Computed values

low-density amorphous structure of InGaZnO4 at 5.24 grams per cubic centimetre, In atom (bonded to 5 O; 2.55 Å from the defect) at an O vacancy holding two H (charge +2; as one H on metal and a hydroxyl; the missing O was bonded to 2 Ga and 1 Zn; nearest metals Ga at 1.8 Å, Zn at 2.0 Å, Ga at 2.7 Å, Zn at 3.1 Å and Zn at 3.6 Å); DFT (r2SCAN) (remark: not checked against measurements; a learned potential made the glass; without the cell's charged background, about 0.2 eV higher per unit of positive charge; with the core hole its sign may differ); initial-state In 1s binding-energy shift (relative to its element's mean in the defect-free film): 0.12 eV; initial-state In 1s binding-energy shift (relative to the same atom without the defect): 0.59 eV